DFT results

When the initial uptake of tetrakis(dimethylamido)hafnium after the inhibitor bis(dimethylamino)dimethylsilane (100 Pa; a layer with a one-molecule gap in each cell wherever it stays) on W(110) (bare) versus β-phase Si3N4(0001) terminated by OH at 6.0 per nm² and NH at 6.0 per nm² (at 10 Pa precursor) is calculated with transition-state theory on optB88-vdW//r2SCAN+rVV10 (no better than guessing on published processes) (remark: r2SCAN+rVV10 missed its lab check on sticking probabilities; first steps on ideal surfaces, not a film's selectivity; the slab has a lower form; this approach missed its lab check on selectivity; uptake on W(110) may be too high; uptake on hydroxylated Si3N4 may be too high), the log₁₀(r(W(110))/r(hydroxylated Si3N4)), T = 150 °C is 0.0, the log₁₀(r(W(110))/r(hydroxylated Si3N4)), T = 250 °C is 0.0 and the log₁₀(r(W(110))/r(hydroxylated Si3N4)), T = 350 °C is 0.0.